Simulation summary

MACE-MPA-0 (machine-learned potential) run on Cd1 Pt1 V6 (Pm-3) finished: Hill-averaged shear modulus GH = 50.59 GPa, polycrystalline Young's modulus (Hill) = 136.8 GPa, c11 = 229.6 GPa, c12 = 116.8 GPa, c44 = 47.04 GPa, Poisson's ratio (Voigt–Reuss–Hill average) = 0.352